DFT results

Mg4Se3O [Pm-3m, no. 221] was studied in r2SCAN meta-GGA (remark: doubtful: the cell and its end members may not have kept one structure), where its E_mix (ref. MgO and MgSe, both Fm-3m) equals 369.2 meV atom⁻¹.